Within r2SCAN meta-GGA, orthorhombic molybdenum nickel antimonide Mo$_{16}$Ni$_{31}$Sb [Fmm2, No. 42] is found to have a density ρ of 9.83 g cm⁻³, an energy relative to competing phases of 43 meV/atom, an E$_{coh}$ per atom of 4.95 eV/atom and an electronic DOS g(E$_F$) of 0.70 per eV per atom. Within r²SCAN+rVV10, FeB-type PtY [Pnma, No. 62] is found to have a density ρ of 10.83 g cm⁻³, an energy relative to competing phases of -93 meV/atom, an E$_{coh}$ per atom of 6.55 eV/atom and an electronic DOS g(E$_F$) of 0.56 per eV per atom. rock-salt BaTe [Fm-3m] was studied in r²SCAN+rVV10, where its density ρ equals 5.10 g cm⁻³ and its E$_{coh}$ per atom equals 4.48 eV/atom. When BaTe (Fm-3m) is measured, the density is 5.13 g/cm³ (298 K) and the cohesive energy is 707 kJ/mol (heats of formation). La4AuBr5 [C2/m] was studied in r²SCAN+rVV10, where its density ρ equals 5.73 g cm⁻³, its energy relative to competing phases equals 33 meV/atom, its E$_{coh}$ per atom equals 4.52 eV/atom and its electronic DOS g(E$_F$) equals 0.45 per eV per atom. monoclinic zinc scandium gallium oxide ZnScGaO$_4$ [C2/m, No. 12] was studied in r²SCAN+rVV10, where its density ρ equals 5.17 g cm⁻³, its energy relative to competing phases equals 28 meV/atom and its E$_{coh}$ per atom equals 5.55 eV/atom. rhombohedral Li-Ba-Au compound LiBa$_{12}$Au$_7$ [R$\bar{3}$, No. 148] (spin-restricted) was studied in r2SCAN meta-GGA, where its density ρ equals 5.88 g cm⁻³, its E$_{coh}$ per atom equals 3.05 eV/atom and its electronic DOS g(E$_F$) equals 0.914 per eV per atom. Within r2SCAN meta-GGA, monoclinic NOZr$_3$ [C2/m, No. 12] is found to have a density ρ of 6.99 g cm⁻³, an energy relative to competing phases of 91 meV/atom, an E$_{coh}$ per atom of 6.84 eV/atom and an electronic DOS g(E$_F$) of 0.47 per eV per atom. hexagonal Sr-Cu compound SrCu [P6$_3$/mmc, No. 194] was studied in r²SCAN+rVV10, where its density ρ equals 4.10 g cm⁻³, its energy relative to competing phases equals -25 meV/atom, its E$_{coh}$ per atom equals 3.09 eV/atom and its electronic DOS g(E$_F$) equals 0.50 per eV per atom. LuO$_3$V perovskite was studied in r²SCAN+U, where its density ρ equals 8.31 g cm⁻³ and its energy relative to competing phases equals -21 meV/atom. Within r²SCAN+rVV10, In3Te4 [R-3m] is found to have a density ρ of 6.55 g cm⁻³, an energy relative to competing phases of 23 meV/atom, an E$_{coh}$ per atom of 2.97 eV/atom and an electronic DOS g(E$_F$) of 0.18 per eV per atom. Within r2SCAN meta-GGA, Mg8ZnN6 [C2/m] is found to have a density ρ of 3.32 g cm⁻³, an energy relative to competing phases of 137 meV/atom and an E$_{coh}$ per atom of 3.63 eV/atom. Within r2SCAN meta-GGA, monoclinic terbium osmium indium silicide Tb$_{18}$Os$_{35}$InSi$_{36}$ [C2, No. 5] is found to have a density ρ of 11.71 g cm⁻³, an energy relative to competing phases of 15 meV/atom and an electronic DOS g(E$_F$) of 0.48 per eV per atom. XA-type CoFe$_2$Si was studied in r2SCAN meta-GGA, where its density ρ equals 7.65 g cm⁻³, its energy relative to competing phases equals 13 meV/atom, its E$_{coh}$ per atom equals 5.00 eV/atom and its electronic DOS g(E$_F$) equals 0.56 per eV per atom. Within r2SCAN meta-GGA, hexagonal BCo$_6$Si$_2$ [P$\bar{6}$2m, No. 189] (spin-restricted) is found to have a density ρ of 8.00 g cm⁻³, an E$_{coh}$ per atom of 5.00 eV/atom and an electronic DOS g(E$_F$) of 1.484 per eV per atom. Within r²SCAN+rVV10, LiSn32Te32 [P-43m] (no spin) is found to have a density ρ of 6.39 g cm⁻³, an E$_{coh}$ per atom of 3.25 eV/atom and an electronic DOS g(E$_F$) of 0.195 per eV per atom. Within r²SCAN+U, orthorhombic molybdenum oxide Mo$_4$O$_{11}$ [Pmc2$_1$, No. 26] is found to have a density ρ of 3.99 g cm⁻³, an energy relative to competing phases of 9 meV/atom and an electronic DOS g(E$_F$) of 0.02 per eV per atom.